Calculated properties

| Compound | Symmetry | Case | Functional | Result |
|---|---|---|---|---|
| Ag₂FeInO₄ | P-3m1 | - | r2SCAN+U | rms displacement along one axis at 298 K (Ag) 0.109 Å; rms displacement along one axis at 298 K (Fe) 0.079 Å; rms displacement along one axis at 298 K (In) 0.073 Å; rms displacement along one axis at 298 K (O) 0.082 Å |
| Y₂VO₄(PO₄) | I-4m2 | at 600 K | r2SCAN meta-GGA | median free path (heat carriers) 14 nm; median speed (heat carriers) 3.6 km/s; median lifetime (heat carriers) 3.5 ps |
| BaVO2(AsO4) | P21/c | at 300 K | r2SCAN meta-GGA | median free path (heat carriers) 19 nm; median speed (heat carriers) 2.3 km/s; median lifetime (heat carriers) 7.2 ps |
| CaBi2Te4 | R-3m | - | r2SCAN+rVV10 | mean on site force constant (Ca) 64 N/m; mean on site force constant (Bi) 76 N/m; mean on site force constant (Te) 69 N/m |